DD-PBE0 gives O-vacancy defect in a-In-Ga-Zn-O of metal composition In:Ga:Zn = 5:1:6 (atomic) (162-atom cell, configuration 3) (remark: a learned potential made the glass; not checked against measurements; the highest saddle's energy is only estimated; corrected for the glass's own relaxation) an Em (long-range, from the deepest site), q = +2 of 1.43 eV.

r²SCAN gives the Mg primary knock-on atom (PKA) in MgO (space group Fm3̄m) (6-fold coordinated by O, 184 atoms in the cell, 0 K, knock-on direction ≈3° from [111] and 52° from an outward bond vector, O atom 3.6 Å ahead and 0.2 Å off that line, one run with recoil energy 67.5 eV) (remark: not checked against measurements) a total formation energy of the relaxed residual defects of 10.05 eV.

B3LYP-D4/C-PCM gives the initial intermediate in aqueous-phase Si–Sn bond breaking by HF in the Si(OH)₃–SnH₃ cluster model of SiGeSn (3 further explicit waters, etchant at 1 mol/L, associative path; at this point: adduct) a Si–Sn(leaving group) distance of 2.598 Å, a length of the new Si-F bond of 1.756 Å and an entering group–reaction centre–leaving group bond angle of 87 degrees.

binary-encounter-Bethe (BEB) theory on Hartree-Fock orbitals with an ωB97M-V threshold predicts that gaseous GeMe3(CH2tBu) (name: trimethyl(neopentyl)germane) (remark: not checked against measurements) has a total electron impact ionisation cross-section at 10 eV of 0.0831 Å², a total electron impact ionisation cross-section at 12 eV of 0.633 Å², a total electron impact ionisation cross-section at 15 eV of 2.60 Å², a total electron impact ionisation cross-section at 20 eV of 8.45 Å², a total electron impact ionisation cross-section at 30 eV of 17.0 Å² and a total electron impact ionisation cross-section at 50 eV of 24.0 Å².

TASK gives interstitial O atom in the vicinity of the a-Al₂O₃/a-InGaZn₄O₇ interface (distance to interface 2 = 5.4 Å, in a-Al₂O₃, CN(O) = 1 at q = +2, CN(Al) = 4 at q = -2) (remark: one site in one model; the defect moves or rebonds away from this site; not converged with the cell's size; its depth differs with its charge; the same calculation in HSE06 missed its lab check) a U_eff = E(q+1) + E(q−1) − 2E(q) at q = -1 of -0.55 eV.

r2SCAN+rVV10 gives zinc blende AlN co-doped with 16.7% Mg and 16.7% Zr on the cation sites (0 GPa, Al₃₂Mg₈Zr₈N₄₈ quasirandom supercell, single configuration) an effective coordination number of nitrogen of 3.8 and a mean bond length around N of 1.946 Å.

r²SCAN predicts that w-AlN:Y with Y at 8.33% of cation sites (zero stress, single Al₄₄Y₄N₄₈ SQS, lowest-energy unconstrained switching path found, 48 f.u. reversed) (remark: not checked against measurements) has an activation barrier for ferroelectric switching of 71.0 meV per formula unit.

B2GP-PLYP-D3(BJ)//ωB97X-D3(BJ) predicts that the reaction PtCl₂(CO)(g) + e⁻ → PtCl(CO)⁺(g) + Cl⁻(g) + e⁻ (remark: not checked against measurements) has a 0 K thermochemical limit for the reaction of 8.86 eV.

HSE06 + Boltzmann transport with a constant mean free path predicts that RhAs (space group Pnma) (at the r2SCAN equilibrium geometry, lattice constants ordered b < a < c) (remark: not checked against measurements) has an orbital contribution to the transverse MR ratio (3-axis avg., B·λ = 100 T·nm) of 1.6 %, an orbital contribution to the transverse MR ratio (3-axis avg., B·λ = 1000 T·nm) of 48 %, an orbital magnetoresistance with field parallel to current (average of three axes, B times mean free path = 100 T nm) of 0.73 % and an orbital magnetoresistance with field parallel to current (average of three axes, B times mean free path = 1000 T nm) of 17 %.

ωB97M-V//r2SCAN+rVV10 gives the ligand transfer F* + Si(CH3)4 → CH3* + SiF(CH3)3, which hands CH3 to a top Al atom (originally bonded to 2 O and 2 F) on fluorinated α-Al₂O₃(0001) with 10.2×10¹⁴ F/cm² (1.37 nm² surface cell) (remark: r2SCAN+rVV10 missed its lab check on barriers; a higher saddle may lie on the way; the starting site has a lower form) an activation energy Ea, referenced to the adsorbed state of 1.00 eV, an energy of the TS referenced to the separated reactants of 0.64 eV, an Ea,rev (from the adsorbed products) of 1.48 eV and an overall barrier including desorption (largest rise from any state to a later one) of 1.00 eV.

PBE0-D3(BJ)//ωB97X-D3(BJ) predicts that the gas-phase dissociative ionization e⁻ + FeBr(CO)4 → FeBr(CO)3⁺ + CO + 2 e⁻ (remark: not checked against measurements) has a 0 K thermochemical limit for the reaction of 8.87 eV.

rev-vdW-DF2 gives one Mn atom on free-standing monolayer 1H-NbS2 with one S vacancy in the upper face (remark: the same calculation in r2SCAN+rVV10 missed its lab check) an E_sheet + E_free atom − E_sheet+atom at the most stable site of 3.54 eV, an ETS (through-sheet penetration, free atom = 0) of -1.45 eV, an energy of the Mn atom at its global minimum site, bulk Mn as reference of 0.39 eV, an energy of the penetration transition state referenced to bulk Mn of 2.49 eV, an energy of the most strongly bound site measured from the adatom state on the pristine sheet of 0.47 eV and an energy at the through-sheet saddle point with respect to an adatom on the defect-free sheet of 2.56 eV.